Compound & Space group & Method & C33 [GPa] & C44 [GPa] & C66 [GPa] \\
\hline
ReB4 & P63/mmc & BLYP & 933 & 138 & 210 \\